Calculated properties

RPBE + dilute-defect thermodynamics run on ZrSi (Cmcm), Si on Zr's site (remark: not checked against measurements) finished: E_f^eff (300 °C, stoichiometric) = 2.88 eV, E_f^eff (300 °C, 0.2 at.% excess Si) = 0.00 eV, E_f^eff (300 °C, 0.2 at.% excess Zr) = 7.08 eV
PBE0-D3(BJ)//ωB97X-D3(BJ) run on gas-phase ligand exchange Ru(acac)2(CO)2 + Si2H6 → RuH(acac)(CO)2 + CH3C(O)CHC(CH3)OSiH2SiH3, acac: acetylacetonate (remark: not checked against measurements) finished: heat of reaction ΔH at 298 K = 22.4 kJ/mol
ωB97M-V//ωB97X-D3(BJ) run on gas-phase dissociation GaMe2(NSi2H6)⁻ → GaMe2 + NSi2H6⁻ (remark: not checked against measurements) finished: fragmentation energy at 0 K = 1.64 eV
r2SCAN+rVV10 run on isolated GaN(0001) slab of 6 cation planes built from the P6_3mc wurtzite phase, 2×2 cell (35 Å²), adsorbed ion pairs at 3 per cell, Cl⁻ on the positive face, H⁺ on the negative face (remark: not checked against measurements) finished: bond length averaged over cation layer 1 counting inward from the face toward which the polarization points = 2.041 Å, bond length averaged over cation layer 2 counting inward from the face toward which the polarization points = 1.950 Å, bond length averaged over cation layer 3 counting inward from the face toward which the polarization points = 1.948 Å, bond length averaged over cation layer 4 counting inward from the face toward which the polarization points = 1.948 Å, bond length averaged over cation layer 5 counting inward from the face toward which the polarization points = 1.949 Å, bond length averaged over cation layer 6 counting inward from the face toward which the polarization points = 1.937 Å
a collision-limit estimate on ωB97M(2)//PBE0-D3(BJ) run on gas-phase reaction Ru(CO)4(CNMe) → Ru(CO)3(CNMe) + CO, CNMe: methyl isocyanide (remark: not checked against measurements) finished: maximum possible log10 k∞ at 200 °C, k∞ in s⁻¹ = 3.4, maximum possible log10 k∞ at 300 °C, k∞ in s⁻¹ = 6.0, maximum possible log10 k∞ at 400 °C, k∞ in s⁻¹ = 7.8
DFT-PBEsol run on (31-44) twin interface in Hf (hcp) (remark: the same calculation in r2SCAN missed its lab check; may depend on the cell's size) finished: grain boundary energy = 0.919 J/m²
r2SCAN+rVV10 run on vacuum-separated ZrO2 (011) slab containing 8 cation planes and constructed from the non-centrosymmetric orthorhombic structure (space group Pca2_1), bulk polarization along c, pristine surfaces, named by the polarization of the unrelaxed slab (remark: not checked against measurements; the film left that phase as it relaxed, and what it became depends on the search) finished: bond length averaged over cation layer 7 counting inward from the face toward which the polarization points = 2.144 Å, bond length averaged over cation layer 8 counting inward from the face toward which the polarization points = 2.117 Å
PBEsol + Boltzmann transport with a constant mean free path run on Cu2HfIn (Fm-3m), r2SCAN structure (remark: the same calculation in r2SCAN missed its lab check) finished: effective carrier density derived from the magnitude of the averaged Hall coefficient at 295 K = 2.40 ×10²² cm⁻³, carrier Hall mobility normalised to a mean free path of 1 nm at 295 K = 2.09 cm²/(V s)
r2SCAN+rVV10 run on InMe3 adsorbed on fluorinated bixbyite In2O3(111), with 10.1 F per nm², not dissociated, surface concentration 0.56E14 cm-2 (remark: partly dissociated, with a bond stretched by over 18%; the gap nearly closes, so it's sensitive to the cell and method; one of several forms of this termination; at best metastable, as a reacted form is lower in r2SCAN+rVV10) finished: shortest bond from adsorbate In to surface F = 2.15 Å, largest adsorption-induced change in In-C bond length = 0.568 Å, largest adsorption-induced change in C-H bond length = -0.012 Å
RPBE ΔSCF on r2SCAN+rVV10 geometries run on bare cubic TaN(100), distorted, O atom (bonded to H and C, and to Ta of the surface) of intact adsorbed HCOOH, coverage 0.65 per nm² (remark: not checked against measurements; the thin slab distorts; the surface is metastable, as it has a lower form; the slab is probably too thin, so it may be 0.4 eV off; at best metastable, as a reacted form is lower) finished: oxygen 1s binding energy plus the work function of the adsorbate-free surface, relative to the 1s binding energy of oxygen bonded to hydrogen and carbon in HCOOH vapor = -3.97 eV
DFT-r2SCAN run on P63mc phase of ZnO incorporating 2.6×10²¹ H atoms per cm³ in place of 6.25% of its O atoms, periodic doping, neutral charge state, lattice vectors held at pristine r2SCAN values, 3m symmetry at the dopant, SOC off (remark: the same calculation in HSE06 missed its lab check; another form is close in energy, and other methods may prefer it) finished: optical bandgap increase with E_F raised rigidly in the undoped host bands to give the same electron count = 1.998 eV, Drude effective mass of the dopant-free host with as many conduction electrons, modelled with rigid bands = 0.584 m₀, bare plasma energy for the same number of electrons in the rigid bands of the undoped host = 2.50 eV
B2GP-PLYP-D3(BJ)//ωB97X-D3(BJ) run on gas-phase dissociative electron attachment e⁻ + ZnCl2(NHMe2) → ZnCl2⁻ + HNMe2 (remark: not checked against measurements) finished: thermodynamic threshold energy at 0 K = 0.02 eV